alpha-SnS [Pnma] by HSE → assured density-of-states mass of the electrons in HSE06 0.42 mₑ, least vertical distance from the electrons' band to the next, near its edge, in HSE06, up to 5 eV 0.79 eV, limited density-of-states mass of the electrons in HSE06 0.42 mₑ